DFT results

C4 Hf6 N3 Ti1 (space group R3m), hydrogen at the nitrogen position (site 3 of 3), 1/12 substitution by r2SCAN → near-Fermi-level density of states (DOS, window half-width ≈ 0.4 eV) 0.226 states/eV per atom
Ga1 Mg6 Zn1 (space group Amm2), neutral zinc vacancy defect, calculated in a cell of 32 atoms by HSE06 → near-Fermi-level density of states (DOS, window half-width ≈ 0.4 eV) 0.323 states/eV per atom
As1 Sb4 Te7 (space group P-3m1) by rev-vdW-DF2 → near-Fermi-level density of states (DOS, window half-width ≈ 0.4 eV) 0.378 states/eV per atom
F6 Li1 Tc1 (space group Fm-3m), neutral antisite technetium on the lithium sublattice, calculated in a cell of 32 atoms by PBEsol (remark: doubtful: the average over energy may be far from the value at the Fermi level itself, and can even change the other way) → near-Fermi-level density of states (DOS, window half-width ≈ 0.4 eV) 0.921 states/eV per atom
AlB2-type MoB2 by r2SCAN+D3(BJ)+SOC → near-Fermi-level density of states (DOS, window half-width ≈ 0.4 eV) 0.463 states/eV per atom
B4 Ta3 W1 (space group Cm) by r2SCAN → near-Fermi-level density of states (DOS, window half-width ≈ 0.4 eV) 0.270 states/eV per atom, energy of mixing ΔE_mix (reference states: WB and TaB, both in space group Cmcm) -11.63 meV/atom
Nb2AlC MAX phase, calcium at the niobium position, 25% Ca substitution by AM05 → near-Fermi-level density of states (DOS, window half-width ≈ 0.4 eV) 0.549 states/eV per atom
TiCu2 (space group Fd-3m), Pd substituting for Cu, 1 in 16 by HISS → near-Fermi-level density of states (DOS, window half-width ≈ 0.4 eV) 0.365 states/eV per atom, spin polarisation in the vicinity of the Fermi level 9.27 %, total spin moment ms of the cell 20.02 Bohr magnetons, largest local magnetic moment (spin contribution) 1.828 Bohr magnetons
Au1 Co1 Sn4 (space group P4/mmm) by r2SCAN → near-Fermi-level density of states (DOS, window half-width ≈ 0.4 eV) 0.451 states/eV per atom
B19 TiPt (space group Pmma), zirconium at the titanium position, 25% Zr substitution by TM → near-Fermi-level density of states (DOS, window half-width ≈ 0.4 eV) 0.945 states/eV per atom
Au4 Cu1 Ga3 La2 (space group P-4m2), palladium at the gold position (site 3 of 3), 5% Pd substitution by PBEsol → near-Fermi-level density of states (DOS, window half-width ≈ 0.4 eV) 0.555 states/eV per atom
Au3 Ga1 Mg4 (space group P4/mmm), tin at the gallium position, 1/4 substitution by r2SCAN+SOC (remark: doubtful) → near-Fermi-level density of states (DOS, window half-width ≈ 0.4 eV) 0.262 states/eV per atom